Simulation summary

PBEsol ΔSCF on HSE06 geometries gives an N atom (bonded to 1 H at 1.02 Å and 2 Si at 1.75 to 1.81 Å; 2.7 Å from the defect's centre; 2.2 Å into the amorphous Si3N4 from the interface at the N face (000-1) of Al0.25Ga0.75N) at an N vacancy (charge -1; 3.7 Å into the amorphous Si3N4 from the interface at the N face (000-1) of Al0.25Ga0.75N) in a stack of slab of Al0.25Ga0.75N with Si3N4-covered polar faces (remark: atoms' shifts narrowly missed their lab check; one small model of the interface; includes this model's interface dipole) a shift in the nitrogen 1s core-electron binding energy from its mean inside the pristine Al0.25Ga0.75N of 0.28 eV, a nitrogen 1s chemical shift excluding final-state screening, referred to the average photoemission line inside the Al0.25Ga0.75N without the defect of -0.29 eV and a screening contribution to the N 1s core-level shift, referenced to the average inside the Al0.25Ga0.75N without the defect of 0.57 eV.

HSE06 ΔSCF on r2SCAN geometries gives the Zr_{Al}–Ti_{Al} pair in aluminum nitride (charge -2, atom: N with 2 Al at 1.78 Å, 1 Zr at 2.09 Å and 1 Ti at 2.10 Å, 2.1 Å from the defect) (remark: such values missed their lab check) a binding-energy shift of the N 1s photoemission peak from its position in the defect-free material of -2.32 eV.

r2SCAN ΔSCF on r2SCAN+rVV10 geometries gives an N atom (in C7H14HfN3; bonded to 2 H, N and Hf) of the adsorbed product of the step O-Hf(C5H5)(NMe2)2* + N2H4 → O-Hf(C5H5)(NMe2)(NHNH2)* + HNMe2 (earlier: HfCp(NMe2)3 binds at O-H and loses NMe2 as HNMe2) on (101) face of alpha-cristobalite SiO2 carrying 4.9 hydroxyls per square nanometre as single silanols (coverage 0.61 per nm²) (remark: not checked against measurements; the product may have lower forms) a N 1s core-electron binding energy shift (ΔCEBE) relative to N bound to 2 H and N in an isolated N2H4 molecule of 0.80 eV, an initial-state contribution to the N 1s core-level shift relative to N bonded to 2 H and N in gas-phase N2H4 of 2.41 eV and a ΔBE_final-state(N 1s) vs. N bonded to 2 H and N in N2H4(g) of -1.61 eV.